PtPdSi2 [#123] by DFT-HSE06 (remark: doubtful: it includes the strain energy of another functional's geometry) => E_f -0.3 eV atom⁻¹
Cs2InF5 [P4/mmm] by DFT-HSE06 => E_f -2.8 eV atom⁻¹
SrSnS2 [#38] by RPA@r²SCAN (remark: doubtful: it includes the strain energy of another functional's geometry) => E_f -1.5 eV atom⁻¹
Na3LiS4 [Amm2] by DFT-HSE06 => E_f -0.9 eV atom⁻¹
Zr2AlO [#194] by DFT-PBEsol => E_f -1.5 eV atom⁻¹
AsS (arsenic(II) sulfide) [#216] by HSE06+D3(BJ) (remark: doubtful: it includes the strain energy of another functional's geometry) => E_f 0.7 eV atom⁻¹ [experiment: AsS (realgar, P21/c): formation enthalpy -30.9 kJ/mol, or -0.16 eV/atom (298.15 K)]
SnGeSc4S8 [#160] by DFT-HSE06 => E_f -1.5 eV atom⁻¹
RbCaSbI6 [#149] by DFT-HSE06 => E_f -1.2 eV atom⁻¹
Sr4Au3Sb [I4/mmm] by DFT-HSE06 => E_f -0.8 eV atom⁻¹
La2Pd4CuGa3 [P-4m2] by DFT-PBEsol => E_f -0.7 eV atom⁻¹
BeZnSeTe [#119] by r²SCAN+D3(BJ) => E_f -0.6 eV atom⁻¹
Ga5BN5P [#8] by PET-MAD-S 1.6 (machine-learned potential) => E_f -0.4 eV atom⁻¹
MoZrCN [P4mm] by PET-OMat-S (machine-learned potential) => E_f -0.7 eV atom⁻¹
In4BiAs2Sb [P-4m2] by DFT-r2SCAN => E_f -0.2 eV atom⁻¹
Pb4SSe3 [#12] by MACE-MPA-0 (machine-learned potential) => E_f -0.6 eV atom⁻¹
KBaP [#216] by DFT (LDA) => E_f -0.7 eV atom⁻¹
Sc6Ru3Pt2 [#71] by PET-OMat-S (machine-learned potential) => E_f -0.7 eV atom⁻¹
antiperovskite Ca3SnO [#221] by AM05 (remark: doubtful: it includes the strain energy of another functional's geometry) => E_f -1.6 eV atom⁻¹
V2MoNi [#123] by PET-OMat-S (machine-learned potential) => E_f -0.1 eV atom⁻¹
MgLaNi2As2 [#164] by SCAN => E_f -0.9 eV atom⁻¹
Sc5PBi4 [#71] by PET-OMat-S (machine-learned potential) => E_f -0.8 eV atom⁻¹
BiSb5Se6Te3 [#156] by rev-vdW-DF2 => E_f -0.2 eV atom⁻¹
Pb4SnSe4Te [#160] by DFT-PBEsol => E_f -0.5 eV atom⁻¹
SbVO4 [#88] by DFT-PBEsol => E_f -1.9 eV atom⁻¹
CuSn2 [#225] by DFT-HSE06 => E_f 0.1 eV atom⁻¹
Pd6CoNi2Sn3 [#12] by DFT-r2SCAN => E_f -0.3 eV atom⁻¹
BaAg2TiTeS2Se [#1] by DFT-PBEsol => E_f -0.9 eV atom⁻¹
MoIr [#166] by DFT-r2SCAN => E_f -0.1 eV atom⁻¹
MgPb2SSe2 [#36] by DFT-r2SCAN (remark: doubtful: it includes the strain energy of another functional's geometry) => E_f -0.9 eV atom⁻¹
MgAg2SnS4 [P-42m] by SCAN => E_f -0.6 eV atom⁻¹
Cs2N3I [#127] by DFT-r2SCAN => E_f -0.8 eV atom⁻¹
YGaS3 [#62] by MACE-MPA-0+D3(BJ) (machine-learned potential) => E_f -1.4 eV atom⁻¹